Q: What does HSE06-D3(BJ)//r2SCAN+rVV10 give for the reaction N-H* + WCl5 → N-WCl4* + HCl at a full inhibitor layer of acetylacetone (enol) (bound by Hacac + NH2* → C5H7O2* + NH3; 3.4 per nm²) on amorphous Si3N4 film surface with NH2 and NH site densities of 4.3 and 4.3 nm⁻², respectively (lateral cell area: 1.16 nm²) (remark: not checked against measurements; a structure isn't fully relaxed; from a constrained structure, not a true saddle; its edge-sharing tetrahedra may be unusually reactive; one patch of a glass that a learned potential made; other bonds change too; the slab has a lower form)?
A: The transition-state energy (relative to the separated reactants) is 2.81 eV, the activation barrier (from the adsorbed state) is 4.47 eV and the shift of the transition-state energy by the inhibitor (inhibited less uninhibited surface, each at its best site) is 4.58 eV.

Task: estimate the PBEsol ΔSCF on r2SCAN+rVV10 geometries result for a surface Ti atom (bonded to 7 Si, and to O of the adsorbate; level with the adsorbate-free surface's top heavy atom; one of 2 alike) beside reacted H2O2 (split into OH (on Ti) and OH (on Si and Ti)) on clean (001)-oriented C54 TiSi2 surface (adsorbed at a surface density of 0.64 × 10¹⁴ per cm²) (remark: its lab check passed, but had no case like this; the thin slab distorts; the surface is metastable, as it has a lower form; other products may be lower).
Answer: core-level Ti 2p3/2 binding-energy shift (relative to the substrate's own line) 0.67 eV